formula & symmetry & theory & remark & B/G & P-wave velocity V$_{P}$ [km/s] & v$_{t}$ [km/s] & Debye-averaged speed of sound [km/s] & Debye temperature [K] & minimum lattice thermal conductivity [W m⁻¹ K⁻¹] \\
\hline
La$_{2}$YFeSn & P4/mmm & r2SCAN & metallic, and in good metals electrons carry most of the heat & 1.53 & 4.05 & 2.39 & 2.65 & 261 & 0.54 \\